PBEsol gives the (20-23) symmetric tilt boundary about the [1-210] axis in hexagonal close-packed Zr (remark: not checked against measurements; the work of separation may be too high; may depend on the cell's size) an interfacial work of separation of 3.15 J/m2.
LDA + Kubo-Greenwood on PBEsol geometries predicts that randomly distributed Zr vacancies in ZrN (Fm-3m) (c = 5.8/100 per lattice site, or 12% relative to Zr sites only, static ions, directional average) (remark: not checked against measurements) has an electrical resistivity in the T → 0 limit of 63.4 μΩ-cm and a concentration-normalised residual resistivity of the defects of 11 μΩ cm per % of sites.